* clean (0001) facet of Ru, reaction [C6H17N2Si]* + HfI4 → I* + [C6H17N2Si]HfI3* at a full inhibitor layer of bis(dimethylamino)dimethylsilane (bound by SiMe2(NMe2)2 → SiC6H17N2* + ½ H2; 1.9 per nm²), 1.57 nm² supercell: optB88-vdW//r²SCAN+rVV10 (remark: not checked against measurements) ΔE, separated reactants → adsorbed products -1.22 eV